Computed values

| Compound | Case | Theory | Remark | net Rh deposition per ALD cycle at 300 °C [atoms/nm²] | net Rh deposition per ALD cycle at 400 °C [atoms/nm²] |
|---|---|---|---|---|---|
| thermal ALD of Rh on Rh(111) from RhH(PF3)4, then CH3CH(CH3)OH | doses: 10 Pa for 2 s then 100 Pa for 10 s, with 5 s purges | a mean-field microkinetic model on r²SCAN+rVV10//rev-vdW-DF2 (worse than guessing on published processes) | this model missed its lab check; the slab's lower magnetic state isn't used; no growth of Rh, with solid Rh2P favoured; that may be false, as this functional puts deposition too far uphill; the precursor alone deposits more if its residues can form a compound | 0.074 | 0.044 |